## tetragonal ordered In0.5Al0.5P (P-4m2), vanadium replacing In
DD-RSH-CAM results
V–P nearest-neighbour bond length for charge 0: 2.42 Å
V dopant offset from the lattice site at q = 0: 0.01 Å
V–P nearest-neighbour bond length for charge -1: 2.48 Å
V dopant offset from the lattice site at q = -1: 0.11 Å